Simulation summary

crystal & case & theory & remark & formation energy with Fermi level in mid gap [eV] & most stable charge with Fermi level in mid gap [e] \\
\hline
zinc-blende ZnS & substitutional Ir impurity at the Zn site, with the pure elements as reservoirs & r2SCAN with HSE06 band edges & not checked against measurements & 3.64 & 0.00 \\